Calculated properties

optB86b-vdW predicts that tetragonal Al4Au5In (space group P4/mmm) (remark: doubtful: it includes the strain energy of another functional's geometry) has a ΔHf of -0.24 eV per atom.
SevenNet-0 (machine-learned potential) gives orthorhombic Ag2BiIn (space group Pmmn) (remark: doubtful: it relaxed to a cell whose proportions differ from the given one's by over 8%) an average volume per atom of 24.9 Å^3/atom.